First-principles data

r2SCAN+rVV10 run on InTeCl (P2₁/c, no. 14) finished: volume per atom = 31 A^3/atom
r2SCAN meta-GGA run on NiCoY (Imma, no. 74) finished: ρ_calc = 7.46 g/cm3, formation energy with respect to competing phases = 60 meV atom⁻¹, cohesive energy per atom = 4.71 eV/atom, N(EF) = 0.71 per eV per atom
r2SCAN meta-GGA run on BeNpB₄ (Pbam, no. 55) (remark: the magnetic order is undecided) finished: largest atomic magnetic moment = 2.84 Bohr magnetons, net magnetization = 0.64 T, absolute DOS spin polarization at EF = 42 %
r2SCAN+rVV10 run on HfSO₇Te (P3, no. 143) finished: E_form = -2.1 eV/atom
DFT (PBE) run on LaN2 (I4/mmm) finished: volume per atom = 15 A^3/atom
r2SCAN meta-GGA run on NaPdPtZn3 (C2221) finished: magnetic moment = 0.0 μB per atom
LAK run on RbZn4P3 (P4/mmm) finished: magnetic moment = 0.0 μB per atom
HSE06, on the structure from r2SCAN run on Mg₅CaN₄ (P3̄m1, no. 164) finished: optical dielectric constant ε∞ calculated with HSE06 = 4.93
r2SCAN+rVV10 run on PdCdF₆ (R3̄, no. 148) finished: modulus of rigidity = 19 GPa, elastic modulus = 50 GPa
r2SCAN meta-GGA run on SnRh₂Th (I4/mmm, no. 139), without spin polarization finished: E_form = -0.7 eV/atom
DFT (PBE) run on Ir₃Hf₃Ge₂ (Cmcm, no. 63) finished: volume per atom = 18 A^3/atom
DFT (PBE) run on CoYC₂ (Cc, no. 9) finished: ρ_calc = 5.89 g/cm3, formation energy with respect to competing phases = -105 meV atom⁻¹, cohesive energy per atom = 6.59 eV/atom, N(EF) = 0.35 per eV per atom
r2SCAN meta-GGA run on Mg₄Mn₅As₆O₂₄ (P2₁/c, no. 14), element: Mg finished: calculated electronic band gap of the fully Mg-deintercalated structure = 1.16 eV
r2SCAN+U run on Ta₂MnO₆ (Pbcn, no. 60) finished: ρ_calc = 8.00 g/cm3, formation energy with respect to competing phases = -46 meV atom⁻¹; vs lab value: density = 8.02 g/cm³ (columbite, X-ray density)
r2SCAN meta-GGA run on Nb₂N (Pnnm, no. 58), without spin polarization finished: E_form = -1.0 eV/atom; vs lab value: Nb2N (phase not stated): formation enthalpy = -248.6 kJ/mol, or -0.8589 eV/atom (298 K)
HSE06 hybrid DFT run on SnIn₂ZnN₄ (Pm, no. 6) finished: calculated smallest direct gap = 0.21 eV
r2SCAN meta-GGA run on AuKTe₂ (P4/mbm, no. 127) finished: magnetic moment = 0.0 μB per atom
an independent-particle absorption spectrum (r2SCAN, shifted to HSE06's gap) run on BaB2O3F2 (P31m), gap: HSE06, wavelength: 589, thickness: 500 finished: calculated absorption onset offset E_onset − Eg = 0.24 eV, polarization-dependent absorption edge shift = 0.46 eV, abs. coeff. (589 nm) = 0.00 per μm, photovoltaic efficiency limit for an absorber thickness of 500 nm = 0.0 %, RI at 589 nm = 1.64, birefringence (λ = 589 nm) = 0.010
r2SCAN meta-GGA run on Ir₃As₂P₄ (P2₁/c, no. 14) finished: ρ_calc = 9.78 g/cm3, formation energy with respect to competing phases = 40 meV atom⁻¹, cohesive energy per atom = 5.23 eV/atom
r2SCAN meta-GGA run on GaNiCoMg (F4̄3m, no. 216), without spin polarization finished: volume per atom = 12 A^3/atom
r2SCAN+U+rVV10 run on TiSCl (P1, no. 1) finished: E_form = -1.6 eV/atom
HSE06 hybrid DFT run on Ba2PdTeO6 (Fm-3m) finished: largest atomic magnetic moment = 1.34 Bohr magnetons, net magnetization = 0.00 T
HSE06+D3 run on Hg₃Tl₂Se₃S (Cc, no. 9) finished: calculated VBM–CBM gap = 1.8 eV
r2SCAN+U run on Na3Co5O8 (R-3m) finished: ρ_calc = 5.45 g/cm3, formation energy with respect to competing phases = 15 meV atom⁻¹